Simulation summary

[r2SCAN+rVV10] Rb₄ClF₃ (Cmmm, no. 65): distance to the next valence band = 0.09 eV
[r2SCAN+rVV10] C7H5N (Pc): distance to the next valence band = 0.00 eV